{"compound": "hcp Cu", "space_group": "P63/mmc", "system": "+1% biaxial strain in the (0001) plane", "method": "PET-OMAD-S (machine-learned potential)", "lowest optical phonon at the zone centre (negative if imaginary) [cm⁻¹]": 105.5}
{"compound": "cobalt(II) selenide", "space_group": "No. 194", "method": "PBE", "lowest optical phonon at the zone centre (negative if imaginary) [cm⁻¹]": 90.26}
{"compound": "CTiO₄", "space_group": "No. 65", "method": "MACE-MPA-0 (machine-learned potential)", "lowest optical phonon at the zone centre (negative if imaginary) [cm⁻¹]": -765.1}
{"compound": "hafnium ditelluride", "space_group": "No. 164", "system": "uniaxial strain ε = -4.5% along [11̄00]", "method": "LDA", "lowest optical phonon at the zone centre (negative if imaginary) [cm⁻¹]": 105.0}
{"compound": "InGaPSb", "space_group": "No. 160", "system": "ε_biax = -0.75% in the (0001) plane", "method": "PBEsol", "lowest optical phonon at the zone centre (negative if imaginary) [cm⁻¹]": 46.65}
{"compound": "Ni₆GaSi₂", "space_group": "No. 189", "method": "PET-OMat-S (machine-learned potential)", "lowest optical phonon at the zone centre (negative if imaginary) [cm⁻¹]": 123.5}
{"compound": "Ge5Si", "space_group": "P-3m1", "system": "-1% biaxial strain in the (0001) plane", "method": "PET-OMAD-S (machine-learned potential)", "lowest optical phonon at the zone centre (negative if imaginary) [cm⁻¹]": 39.49}
{"compound": "CuAu-type InGaP₂", "method": "PBE", "lowest optical phonon at the zone centre (negative if imaginary) [cm⁻¹]": 80.82}
{"compound": "As₂FeAlO₆", "space_group": "No. 12", "method": "MACE-MPA-0 (machine-learned potential)", "lowest optical phonon at the zone centre (negative if imaginary) [cm⁻¹]": -394.8}
{"compound": "B₂CS", "space_group": "No. 160", "method": "PBEsol", "lowest optical phonon at the zone centre (negative if imaginary) [cm⁻¹]": 276.2, "mean electronic relative permittivity": 8.252}
{"compound": "Ta₂NbC₃", "space_group": "No. 174", "method": "PET-OMat-S (machine-learned potential)", "lowest optical phonon at the zone centre (negative if imaginary) [cm⁻¹]": 111.0}
{"compound": "Mg₂ZrSiO₆", "space_group": "No. 146", "method": "MACE-MPA-0 (machine-learned potential)", "lowest optical phonon at the zone centre (negative if imaginary) [cm⁻¹]": 193.3}
{"compound": "SiAl₂", "space_group": "No. 164", "method": "PBE", "lowest optical phonon at the zone centre (negative if imaginary) [cm⁻¹]": 112.1}
{"compound": "tetragonal zircon BVO", "system": "pressure: 12 GPa", "method": "PBEsol", "lowest optical phonon at the zone centre (negative if imaginary) [cm⁻¹]": -97.63, "mean electronic relative permittivity": 6.190, "long-wavelength refractive index (mean over directions)": 2.488, "birefringence (extraordinary less ordinary index)": 0.391, "measured": "BiVO4 (phase not stated) at ambient pressure: refractive index = 2.45 (single crystal, at 670 nm, mean refractive index)"}
{"compound": "SrAl2ZrO6", "space_group": "I-42m", "method": "MACE-MPA-0+D3(BJ) (machine-learned potential)", "lowest optical phonon at the zone centre (negative if imaginary) [cm⁻¹]": -237.3}
{"compound": "Zn₂SSe", "space_group": "No. 156", "system": "pressure: 2 GPa", "method": "LDA", "lowest optical phonon at the zone centre (negative if imaginary) [cm⁻¹]": 31.09}
{"compound": "B5NP4", "space_group": "Cm", "method": "PET-OMat-S (machine-learned potential)", "lowest optical phonon at the zone centre (negative if imaginary) [cm⁻¹]": 166.8}
{"compound": "cubic perovskite CsCaCl3", "space_group": "Pm-3m", "method": "PBEsol", "lowest optical phonon at the zone centre (negative if imaginary) [cm⁻¹]": 43.91}
{"compound": "α-titanium", "method": "EAM (force field)", "lowest optical phonon at the zone centre (negative if imaginary) [cm⁻¹]": 119.3}
{"compound": "ScInAl₄N₆", "space_group": "No. 8", "method": "PET-MAD-S 1.6 (machine-learned potential)", "lowest optical phonon at the zone centre (negative if imaginary) [cm⁻¹]": 165.7}
{"compound": "molybdenum diboride", "space_group": "No. 194", "method": "MACE-MPA-0 (machine-learned potential)", "lowest optical phonon at the zone centre (negative if imaginary) [cm⁻¹]": 102.2}
{"compound": "Cu₅Ta₃", "space_group": "No. 187", "method": "SevenNet-0 (machine-learned potential)", "lowest optical phonon at the zone centre (negative if imaginary) [cm⁻¹]": -39.72}
{"compound": "CuCrS2", "space_group": "R3m", "system": "+3% biaxial strain in the (0001) plane, other dimensions held", "method": "PBEsol", "lowest optical phonon at the zone centre (negative if imaginary) [cm⁻¹]": 74.69}
{"compound": "LiAgB₂Ge₂", "space_group": "No. 164", "method": "PET-OMat-S (machine-learned potential)", "lowest optical phonon at the zone centre (negative if imaginary) [cm⁻¹]": -50.52}